r2SCAN+rVV10//rev-vdW-DF2 predicts that Rh(CH<sub>3</sub>)(CO)<sub>2</sub> on Rh(211) (remark: the same calculation in rev-vdW-DF2 missed its lab check; the slab's lower magnetic state isn't used) has a formation energy (against Rh(s), CH4(g), H2O(g) and H2(g)) of 2.18 eV.

optB88-vdW//rev-vdW-DF2 gives HCOO on Mo(110) at an initial Cp coverage of 2.3 nm⁻² (1.75 nm² cell) (remark: the same calculation in rev-vdW-DF2 missed its lab check on clean surfaces) a formation energy (against H2O(g), CH4(g) and H2(g)) of -0.37 eV.

r2SCAN+rVV10//rev-vdW-DF2 predicts that HCO on Ru(0001) (remark: the same calculation in rev-vdW-DF2 missed its lab check; some starts fell apart, so it may be short-lived) has a formation energy (against CH4(g), H2O(g) and H2(g)) of 1.23 eV.

HSE predicts that a single N<sub>2</sub> molecule in an interstitial position in low-density (4.75 g/cm³) amorphous InGaZnO<sub>4</sub> (at a site beside a void where it rests at charge 0 as an N2 molecule, with N bonded to no metal, and N bonded to Zn at 2.39 Å, Fermi level at the conduction band minimum, against N2 gas) (remark: a learned potential made the glass; not checked against measurements; without dispersion; one site in one model) has a formation energy (charge 0) of -0.12 eV.

optB88-vdW//rev-vdW-DF2 gives SiCl<sub>2</sub>F* on the Si-terminated hexagonal MoSi<sub>2</sub>(10-11) surface (remark: the same calculation in rev-vdW-DF2 missed its lab check) a formation energy (against HF(g), SiH4(g), HCl(g) and H2(g)) of -3.68 eV.

r2SCAN+rVV10//rev-vdW-DF2 gives CH3C(CH)NC(CH3)O adsorbed on Cu(111) (remark: the same calculation in rev-vdW-DF2 missed its lab check) a formation energy (against CH4(g), NH3(g), H2O(g) and H2(g)) of 5.88 eV.

optB88-vdW//rev-vdW-DF2 predicts that Ti(N(CH3)2)2(HCl)(NH2) adsorbed on N/Ti-terminated TiN(100) (remark: the same calculation in rev-vdW-DF2 missed its lab check; some starts fell apart, so it may be short-lived) has a formation energy (against Ti(s), CH4(g), NH3(g), HCl(g) and H2(g)) of -0.40 eV.